Simulation summary

HSE predicts that SnRuHf (F-43m, #216) has a calculated energy band gap of 0.00 eV.
SCAN0 gives Mg4ZnS3Se2 (R3m) (+1% biaxial strain in the (0001) plane) a calculated minimum vertical band gap of 4.238 eV.